RPBE//rev-vdW-DF2 gives SiHF_ad → SiF_ad + H_ad on PtSi (011) (Si-terminated, axes b < a < c) (remark: not checked against measurements) a reaction energy (each species adsorbed separately) of -0.41 eV.